DFT results

1. orthorhombic HfSnS₄ (Pmc2₁): HSE06+D3 cell volume per atom 23 A^3/atom
2. trigonal RaCd₂Sb₂ (P3̄m1): HSE06 cell volume per atom 34 A^3/atom